{"formula": "La2 Pt1 Te1", "sg": "R-3m", "xc": "r2SCAN+rVV10", "La 5d PDOS at E_F (states/eV/La atom)": 0.52, "La 4f PDOS at E_F (states/eV/La atom)": 0.061, "Pt 5d PDOS at E_F (states/eV/Pt atom)": 0.033, "Te 5s PDOS at E_F (states/eV/Te atom)": 0.010, "Te 5p PDOS at E_F (states/eV/Te atom)": 0.078}
{"formula": "Y2WIr3", "sg": "P63/mmc", "xc": "r2SCAN", "Y 4d PDOS at E_F (states/eV/Y atom)": 0.57, "W 5d PDOS at E_F (states/eV/W atom)": 1.28, "Ir 5d PDOS at E_F (states/eV/Ir atom)": 0.56}
{"formula": "Ga2 Pd6 Sb1", "sg": "P-62m", "xc": "r2SCAN", "Pd 4d PDOS at E_F (states/eV/Pd atom)": 0.22, "Ga 4s PDOS at E_F (states/eV/Ga atom)": 0.096, "Ga 4p PDOS at E_F (states/eV/Ga atom)": 0.32, "Sb 5s PDOS at E_F (states/eV/Sb atom)": 0.078, "Sb 5p PDOS at E_F (states/eV/Sb atom)": 0.50}
{"formula": "Au5 Mn2", "sg": "C2/m", "xc": "r2SCAN", "Mn 3d PDOS at E_F (states/eV/Mn atom)": 0.24, "Au 5d PDOS at E_F (states/eV/Au atom)": 0.047}
{"formula": "Pt1 Rh1 Zr6", "sg": "I4/mmm", "xc": "r2SCAN", "Zr 4d PDOS at E_F (states/eV/Zr atom)": 0.78, "Rh 4d PDOS at E_F (states/eV/Rh atom)": 0.33, "Pt 5d PDOS at E_F (states/eV/Pt atom)": 0.21}
{"formula": "Al5 Ru1", "sg": "I4/mcm", "xc": "r2SCAN", "Ru 4d PDOS at E_F (states/eV/Ru atom)": 0.50, "Al 3p PDOS at E_F (states/eV/Al atom)": 0.32}
{"formula": "Sc1 Ta1 Zr14", "sg": "Amm2", "xc": "r2SCAN", "Sc 3d PDOS at E_F (states/eV/Sc atom)": 0.86, "Zr 4d PDOS at E_F (states/eV/Zr atom)": 1.04, "Ta 5d PDOS at E_F (states/eV/Ta atom)": 0.79}
{"formula": "Fe1 Pd1", "sg": "P4/nmm", "xc": "r2SCAN", "Fe 3d PDOS at E_F (states/eV/Fe atom)": 0.72, "Pd 4d PDOS at E_F (states/eV/Pd atom)": 0.29}